DFT results

We ran DFT (r2SCAN) on rhombohedral Hf₂ZnN (R-3m, no. 166) and found that its theoretical band gap is 0.00 eV.
When tetragonal TaFePt₂ (P4/mmm, no. 123) is calculated with DFT (r2SCAN), the density of states within about 0.4 eV of the Fermi level is 0.592 states/eV per atom, the spin polarisation near the Fermi level is 3.19 % and the largest spin moment on one atom is 2.055 μB.